First-principles data

At the ωB97M-V//ωB97X-D3(BJ) level, the gas-phase channel La(OAc)3⁺ (rearranged structure) → La(OAc)2⁺ + OAc (remark: not checked against measurements) shows a ΔE_diss(0 K) of 1.51 eV.

According to ωB97M-V//ωB97X-D3(BJ), the gas-phase dissociation CoCp(NCMe)⁺ (rearranged) → Co(NCMe) + Cp⁺ (NCMe: acetonitrile) (remark: not checked against measurements; a ground state's spin is unsure; spin-contaminated) has a ΔE_diss(0 K) of 6.36 eV.